We ran r2SCAN on Sn substituting for Si at the (011) twin boundary in C54 TiSi2 (most stable site, one solute atom per 1.13 nm², with a the shortest axis and c the longest) and found that its solute-to-nearest-Si distance for the Sn solute is 2.66 Å, its solute-to-nearest-Ti distance for the Sn solute is 2.67 Å, its QTAIM charge of the Sn solute is -0.35 e and its Voronoi cell volume of the Sn solute is 15.9 Å3.